{"formula": "NbPt", "sg": "Amm2", "case": "+0.5% uniaxial strain along [001]", "xc": "r²SCAN+SOC", "density of states within about 0.2 eV of the Fermi level [states/eV per atom]": 0.879}
{"formula": "Ti3Pd5", "sg": "P4/mmm", "case": "-0.8% biaxial strain in the (110) plane", "xc": "HSE06 hybrid DFT", "remark": "doubtful: the k-mesh, or the interpolation on it, may be too coarse", "density of states within about 0.2 eV of the Fermi level [states/eV per atom]": 0.403}